First-principles data

Cu(110) (clean surface), reaction Ru(EtCp)2 → C14H17Ru* + H* (by C-H scission; Ru(EtCp)2 = bis(ethylcyclopentadienyl)ruthenium), surface cell area 1.08 nm²
functional: r²SCAN+rVV10
Bader charge on the reacting Cu atom in the transition state: 0.21 e
Bader charge on the reacting C atom in the transition state: -0.29 e
Bader charge on the reacting H atom in the transition state: -0.05 e

α-cristobalite SiO₂(101) slab with 4.9 Si-H terminations per nm² of surface, reaction Ru(PhEt)(Et-chd) → Ru(PhEt)* + Et-chd (with further changes of bonds; Ru(PhEt)(Et-chd) = (1-ethyl-1,4-cyclohexadiene)(ethylbenzene)ruthenium), A = 1.63 nm², P = 10 Pa
functional: transition-state theory on optB88-vdW//r²SCAN+rVV10
remark: r2SCAN+rVV10 missed its lab check on sticking probabilities; a lower path may exist; an upper limit; from a constrained structure, not a true saddle; with estimated vibrations
Arrhenius activation energy for reaction from the adsorbed state (250 °C): 1.54 eV
log10 of the forward rate constant from the adsorbed state (s⁻¹) at 250 °C: -1.5
log10 of the reactive sticking coefficient at 250 °C: -11.5

NH-functionalized TiN(111) with all sites of the next N plane taken by NH, reaction N-H* + HfCp(NMe2)3 → N-Hf(NMe2)3* + CpH (HfCp(NMe2)3 = (cyclopentadienyl)tris(dimethylamido)hafnium), surface cell area 0.93 nm²
functional: optB88-vdW//r²SCAN+rVV10
remark: not checked against measurements
ΔE, separated reactants → adsorbed products: -0.78 eV
overall reaction energy, separated reactants to separated products: -0.17 eV
E_des of the gaseous product: 0.60 eV

bare Ru(0001), reaction Hf(NMe2)4 → C8H23HfN4* + H* (by C-H scission; Hf(NMe2)4 = tetrakis(dimethylamido)hafnium) at a full inhibitor layer of diethyl disulfide (bound by Et2S2 → 2 C2H5S*; 2.5 per nm²), less one molecule per cell,, 1.57 nm² cell, gas at 10 Pa
functional: transition-state theory on optB88-vdW//r²SCAN+rVV10
remark: not checked against measurements; an unconfirmed saddle; with estimated vibrations
Arrhenius activation energy for reaction from the adsorbed state (250 °C): 0.60 eV
log10 of the forward rate constant from the adsorbed state (s⁻¹) at 250 °C: 7.3
log10 of the reactive sticking coefficient at 250 °C: -4.4

a-WO₃ with 4.1 OH/nm² (W native oxide model), reaction Mo(cht)(CO)3 → C10H7MoO3* + H* (by C-H scission; Mo(cht)(CO)3 = tricarbonyl(cycloheptatriene)molybdenum), surface cell area 1.46 nm²
functional: r²SCAN+rVV10
remark: an unconfirmed saddle; one patch of a glass that a learned potential made
Bader charge on the reacting O atom in the transition state: -1.17 e
Bader charge on the reacting W atom in the transition state: 2.84 e
Bader charge on the reacting C atom in the transition state: -0.55 e
Bader charge on the reacting H atom in the transition state: 0.42 e

W(110) (clean surface), tris(cyclopentadienyl)lanthanum adsorbed on a full inhibitor layer of butanethiol (bound by BuSH → C4H9S* + ½ H2; 6.1 per nm²), less one molecule per cell,, surface cell area 1.48 nm²
functional: r²SCAN+rVV10
remark: the reference layer relaxed to a lower form
nearest-neighbour distance from the molecule's La to inhibitor H: 2.87 Å
Δz of the precursor's La from the undisturbed layer's top heavy atom, positive above it: 2.5 Å
Bader net charge of the adsorbate: 0.00 e

(0001) face of AlN with NH₂ on three quarters of the surface aluminum atoms and NH₃ on the remainder, after MoOF₄ converts one N-H* site to N-MoOF₃* with loss of HF, reaction MoOF3* + H2 → MoHOF2* + HF, A = 1.00 nm², P = 10 Pa
functional: transition-state theory on ωB97M-V//r²SCAN+rVV10
remark: not checked against measurements; the polar slab has an unscreened field; the precursor's own reaction is doubtful; the reference surface relaxed to a lower form
Arrhenius activation energy for reaction from the adsorbed state (250 °C): 1.46 eV
log10 of the forward rate constant from the adsorbed state (s⁻¹) at 250 °C: -3.9
log10 of the reverse rate constant in s⁻¹ at 250 °C: 8.5
Arrhenius-form activation energy for release of the gaseous product from the surface at 250 °C: 0.35 eV
lg(k_des/s⁻¹) for gaseous product desorption, T = 250 °C: 11.6
log10 of the reactive sticking coefficient at 250 °C: -16.8

clean a-HfO₂ surface, reaction Ru(PhEt)(Et-chd) → Ru(PhEt)* + Et-chd (Ru(PhEt)(Et-chd) = (1-ethyl-1,4-cyclohexadiene)(ethylbenzene)ruthenium), A = 1.19 nm², P = 10 Pa
functional: transition-state theory on rev-vdW-DF2//r²SCAN+rVV10
remark: this method missed its lab check on desorption; one patch of a glass that a learned potential made
Arrhenius-form activation energy for release of the gaseous product from the surface at 250 °C: 0.68 eV
lg(k_des/s⁻¹) for gaseous product desorption, T = 250 °C: 10.3

Mo(110) (clean surface), reaction MoF6 → MoF5* + F* at a full inhibitor layer of acetylacetone (enol) (bound by Hacac → C5H7O2* + ½ H2; 3.3 per nm²), surface cell area 1.54 nm²
functional: r²SCAN+rVV10
remark: not checked against measurements
transition-state energy relative to the separated reactants: -0.09 eV
increase in TS energy caused by the inhibitor, relative to the uninhibited surface, each at its best site: 3.29 eV

amorphous Si3N4 with 4.3 F and 4.3 NH per nm², reaction N-H* + Hf(NEtMe)4 → N-Hf(NEtMe)3* + HNEtMe (Hf(NEtMe)4 = tetrakis(ethylmethylamido)hafnium), 1.16 nm² cell, gas at 10 Pa
functional: transition-state theory on r²SCAN+rVV10
remark: this method missed its lab check on sticking probabilities; crowded by its periodic images; its edge-sharing tetrahedra may be unusually reactive; one patch of a glass that a learned potential made; the slab has a lower form; with estimated vibrations
Arrhenius activation energy for reaction from the adsorbed state (250 °C): 0.54 eV
log10 of the pre-exponential factor for the reaction from the adsorbed state in s⁻¹ at 250 °C: 13.5
log10 of the forward rate constant from the adsorbed state (s⁻¹) at 250 °C: 8.3
log10 of the reverse rate constant in s⁻¹ at 250 °C: 4.0
log10 of the reactive sticking coefficient at 250 °C: -2.2

hydroxylated hexagonal La₂O₃(0001) (10.0 OH/nm²), reaction O-H* + RuO4 → O-RuO3(OH)*, A = 1.20 nm², P = 10 Pa
functional: transition-state theory on r²SCAN+rVV10
remark: this method missed its lab check on sticking probabilities; an electron probably moves on adsorption; its electronic state is in doubt; the slab has a lower form; the surface has many forms, and lower ones may exist; with estimated vibrations
log10 of the pre-exponential factor for the reaction from the adsorbed state in s⁻¹ at 250 °C: 11.7
log10 of the forward rate constant from the adsorbed state (s⁻¹) at 250 °C: 7.4

a-MoO₃ surface (4.1 OH nm⁻²) representing the native oxide of molybdenum, reaction Ru(tmm)(CO)3 → Ru(tmm)(CO)2* + CO (Ru(tmm)(CO)3 = tricarbonyl(trimethylenemethane)ruthenium) at a full inhibitor layer of acetic acid (bound by AcOH + OH* → C2H3O2* + H2O; 4.1 per nm²), less one molecule per cell,, A = 1.46 nm², P = 10 Pa
functional: transition-state theory on r²SCAN+rVV10
remark: not checked against measurements; a structure isn't fully relaxed; from a constrained structure, not a true saddle; one patch of a glass that a learned potential made; the reference layer relaxed to a lower form; the separated products may be too high; with estimated vibrations
log10 of the net rate per site in s⁻¹ at 150 °C, ignoring competing reactions: -14.7
log10 of the net rate per site in s⁻¹ at 350 °C, ignoring competing reactions: -9.9

clean (001) surface of C54-type TiSi₂, (1-ethyl-1,4-cyclohexadiene)(ethylbenzene)ruthenium adsorbed, surface cell area 1.57 nm²
functional: transition-state theory on rev-vdW-DF2//r²SCAN+rVV10
remark: not checked against measurements; the adsorbed molecule has a nearly broken bond; the slab has a lower form
Arrhenius E_a for molecular desorption at 250 °C: 3.15 eV
decadic logarithm of the molecular desorption rate constant in s⁻¹ at 150 °C: -19.6
decadic logarithm of the molecular desorption rate constant in s⁻¹ at 250 °C: -12.4
decadic logarithm of the molecular desorption rate constant in s⁻¹ at 350 °C: -7.6
decadic logarithm of the molecular desorption rate constant in s⁻¹ at 450 °C: -4.1

distorted cubic TaN(100), bare, reaction SiMe3(NMe2) → SiMe3* + NMe2* (SiMe3(NMe2) = (dimethylamino)trimethylsilane), surface cell area 1.54 nm²
functional: rev-vdW-DF2//r²SCAN+rVV10
remark: r2SCAN+rVV10 missed its lab check on barriers; a structure isn't fully relaxed; its electronic state is in doubt; the ideal slab's distortion is peculiar to this cell; the saddle may be that of another motion
E_a from the adsorbed state: 0.43 eV
transition-state energy relative to the separated reactants: -0.69 eV

H-terminated Si₀.₅Ge₀.₅(100)-(2×1) (one H per dimer atom), reaction Ge-H* + HfCp(NMe2)3 → Ge-Hf(C5H5)(NMe2)2* + HNMe2 (HfCp(NMe2)3 = (cyclopentadienyl)tris(dimethylamido)hafnium), A = 1.22 nm², P = 10 Pa
functional: transition-state theory on HSE06-D3(BJ)//r²SCAN+rVV10
remark: r2SCAN+rVV10 missed its lab check on sticking probabilities; one random arrangement of the alloy
Arrhenius activation energy for reaction from the adsorbed state (250 °C): 0.30 eV
log10 of the forward rate constant from the adsorbed state (s⁻¹) at 250 °C: 9.7
log10 of the reverse rate constant in s⁻¹ at 250 °C: 9.7
log10 of the reactive sticking coefficient at 250 °C: -2.3

hydroxylated rutile SnO₂ (110) slab with 4.7 terminal OH/nm² and 4.7 bridging OH/nm², reaction O-H* + HfCl4 → O-HfCl3* + HCl, surface cell area 1.29 nm²
functional: optB88-vdW//r²SCAN+rVV10
remark: r2SCAN+rVV10 missed its lab check on barriers; sensitive to the slab's thickness
E_a from the adsorbed state: 0.79 eV
transition-state energy relative to the separated reactants: -0.88 eV